With EAM (force field), we obtain for W$_{4}$Ti [C2/m, no. 12] (-2.25% uniaxial strain along [010]) a strain energy E$_{s}$ of 8.874 meV atom⁻¹ and a uniaxial normal stress (compression negative) of -7.711 GPa.

Calculations on WZ InP (+4.5% shear strain between [11-20] and [1-100]) with PET-OMat-S (machine-learned potential) yield a strain energy E$_{s}$ of 5.081 meV atom⁻¹ and a shearing stress (τ) of 1.386 GPa.